trisilylamine adsorbed on bare α-quartz SiO2(0001), closed by siloxane bridges, coverage 0.70 per nm², intact | r²SCAN+rVV10 | closest nonbonded contact between adsorbate Si and surface O 3.23 Å